Crystal	Symmetry	System	Theory	Result	expt.
rhombohedral potassium metaborate	R-3c, No. 167	-	r2SCAN	formation enthalpy -2.5 eV per atom	formation enthalpy -981.6 kJ/mol (298.15 K)
post-perovskite CaPtO3	-	positive charge carriers (holes)	r2SCAN + SOC	S (900 K, doping 1e+18 cm⁻³) 845 uV/K; S (900 K, doping 1e+19 cm⁻³) 652 uV/K; S (900 K, doping 1e+20 cm⁻³) 453 uV/K; S (900 K, doping 1e+21 cm⁻³) 254 uV/K	-
Li2Sn(OH)6	P21/c	-	r2SCAN	1D u_rms(Li) at 298 K 0.123 Å; 1D u_rms(Sn) at 298 K 0.083 Å; 1D u_rms(O) at 298 K 0.105 Å; 1D u_rms(H) at 298 K 0.158 Å	-
orthorhombic LaPS	Pnma, No. 62	for T = 300 K	r2SCAN	median vg (heat carriers, highest-κ direction) 2.0 km/s; median relaxation time of heat-carrying phonons along the highest-κ direction 12 ps	-